Computed values

We ran rev-vdW-DF2 on loss of a C atom from CHCHCHC* to the Rh(100) surface, leaving CHCHCH* + C* and found that its d(C–C) at the saddle point for the bond being cleaved is 1.66 Å, its ν‡ (magnitude of the imaginary frequency, fixed slab) is 205 1/cm, its net adsorbate charge at the transition state from Bader analysis is -0.71 e and its ZPE correction to E_a,fwd is -0.04 eV.